First-principles data

With r²SCANh, we obtain for CuZn6Be6GeS14 (space group R3, #146) a formation energy of -0.94 eV/atom.
With r²SCAN+U, we obtain for GaVO4 (space group I-4, #82) a volume of 19.4 Å³/atom.
Calculations on V7Te10 (space group C2/m) with r²SCAN+rVV10 yield a net magnetic moment of 0.36 μB/atom.
With DFT-r2SCAN, we obtain for Sr2GaTaO6 (space group I4/m, #87) a density of 7.07 g/cm³ and a cohesive energy of 6.19 eV/atom.
Calculations on SrYSc2Si2S2 (space group Pmmn, #59) with DFT-r2SCAN yield a shear modulus of 56 GPa and a Young's modulus of 138 GPa.
With DFT-HSE06, we obtain for Ho8Ga15Sb (space group P-6m2, #187) a formation energy of -0.70 eV/atom.
With DFT-r2SCAN, we obtain for GaHf3N2 (space group P6_3/mmc, #194) a net magnetic moment of 0.00 μB/atom.
With r²SCAN+U, we obtain for Zn11Fe6Sn6O32 (space group R32, #155) a largest atomic moment of 4.01 μB, a magnetisation of 0.00 T and a lead of parallel spins over the best other order of -2 meV per magnetic atom.
With DFT-r2SCAN, we obtain for Cs13LiMgGe16 (space group P2_1/c, #14) a shear modulus of 6 GPa and a Young's modulus of 16 GPa.
With r²SCAN+rVV10, we obtain for Na2Sr3LaCuZn4GeSi4 (space group R3m) a density of 4.43 g/cm³, a cohesive energy of 3.36 eV/atom and a states at Fermi level of 0.213 per eV per atom.
With r²SCAN+rVV10, we obtain for Mg5Bi2Te2 (space group P4_2/nmc, #137) a volume of 32.0 Å³/atom.
Calculations on a neutral S vacancy in BiSbS3 (space group R3m, #160) with r²SCAN+rVV10 yield a change of the net moment by a vacancy of 0.00 μB.
Calculations on IrCuBe4 (space group F-43m, #216) with DFT-r2SCAN yield a net magnetic moment of 0.00 μB/atom.
Calculations on Nb3C2O2 (space group P-3m1, #164) with DFT-r2SCAN yield a formation energy of -1.36 eV/atom.
Calculations on CaPbV2O8 (space group Cc, #9) (element: O) with r²SCAN+U yield an energy of a vacancy of O in a face of -0.06 eV.
With DFT-r2SCAN, we obtain for Y3Pd2 (space group P4/mbm, #127) a shear modulus of 9 GPa and a Young's modulus of 26 GPa.